Simulation summary

| Formula | Space group | Case | Method | Remark | Result |
|---|---|---|---|---|---|
| Cd4Sb2S | I4/mmm, no. 139 | - | PET-MAD-S 1.6 (machine-learned potential) | - | V/N 27.8 Å³/atom |
| CoPdZrSi2 | F222, no. 22 | - | DFT-PBEsol | - | V/N 14.3 Å³/atom |
| Pt4Ni5 | I4/mmm, no. 139 | +1.6% biaxial strain in the (001) plane, other dimensions held | MEAM (force field) | - | E_strained − E_unstrained 9.204 meV/atom; mean in-plane stress (negative in compression) 6.907 GPa |
| O | I4/mmm | - | rVV10 | - | V/N 10.9 Å³/atom |
| InAlTe2 | I4/mcm, no. 140 | - | DFT (r2SCAN) | doubtful: this method may have relaxed the cell to another structure than the given one | theoretical lowest direct bandgap 0.623 eV |
| SrMg2Cu | Cmcm, no. 63 | - | LAK | doubtful: it includes the strain energy of another functional's geometry | ΔE_f -0.09 eV per atom |
| La3YLu2O9 | P3m1, no. 156 | - | HSEsol | - | theoretical energy gap 5.24 eV |
| Zr4S2Se5Te | P3m1 | - | DFT (LDA) | - | density of states within about 0.4 eV of the Fermi energy 0.200 states/eV per atom |
| C28H30O2S2 | P-1, no. 2 | - | HSE06+D3(BJ) | - | theoretical lowest direct bandgap 1.549 eV |
| MnCoP | P-62m, no. 189 | - | DFT-PBEsol | - | isotropic aggregate V_S 3.984 km/s; elastic Debye temperature θ_D 596.7 K |
| HfTa2TiO8 | P2/m, no. 10 | at 2.5 GPa | TASK | - | density of states within about 0.4 eV of the Fermi energy 0.241 states/eV per atom; spin polarisation near the Fermi level 96.38 %; largest on-site spin moment 0.980 μB |
| La2WO6 | Pmn21 | -2.25% biaxial strain in the (001) plane | r2SCAN+rVV10 | doubtful | hole effective mass (harmonic mean over directions) 2.347 m0 |
| Sn4Ge2S3Te3 | P2/m | - | DFT-PBEsol | - | V/N 26.2 Å³/atom |
| La2Mo2C3 | C2/m | +3% biaxial strain in the (100) plane | optB88-vdW | - | V/N 17.2 Å³/atom |
| C6H7BrO3 | P1, no. 1 | - | rVV10 | - | softest optical mode frequency at q = 0 (negative if unstable) 71.98 cm⁻¹ |
| InSbS | C2/m, no. 12 | - | rev-vdW-DF2 | - | V/N 29.2 Å³/atom |
| BaAg2SiSe2Te2 | Fmm2, no. 42 | - | hybrid DFT (HSE06) | - | a 10.16 Å; b-axis length 10.71 Å; unit cell dimension c 8.654 Å; theoretical density 5.604 g cm⁻³; mean nearest-neighbour distance 2.606 Å; minimum first-shell coordination distance d_min of Si 2.263 Å |
| Ti2CuAl3 | P6_3/mmc, no. 194 | +3.6% shear strain between [11-20] and [0001] | EAM (force field) | doubtful: it relaxed to a cell whose proportions differ from the given one's by over 8% | E_strained − E_unstrained 1.283 meV/atom; shear stress component 0.726 GPa |
| MgCoIrSn | F-43m, no. 216 | on the lattice of MgRuIrSn | DFT (r2SCAN) | - | elastic Debye temperature θ_D 314.4 K |
| half-Heusler LiInSi | - | - | optB88-vdW | - | Poisson's ratio (Voigt–Reuss–Hill average) 0.177; v_L (polycrystal) 5.012 km/s; isotropic aggregate V_S 3.139 km/s; elastic Debye temperature θ_D 373.9 K |
| AuVO2 | R-3m, no. 166 | at 15 GPa | SG4 | - | density of states within about 0.2 eV of the Fermi energy 0.625 states/eV per atom; average v_F 3.220 10⁵ m/s |
| RuPd3 | Pm-3m, no. 221 | - | rSCAN | - | density of states within about 0.2 eV of the Fermi energy 1.475 states/eV per atom |
| LaCuAuSn2 | I-4m2, no. 119 | - | PET-OMAD-S (machine-learned potential) | - | softest optical mode frequency at q = 0 (negative if unstable) -57.40 cm⁻¹ |
| Co2PdGeSi2 | P4/mmm, no. 123 | at 6 GPa | DFT-PBEsol | - | V/N 11.8 Å³/atom |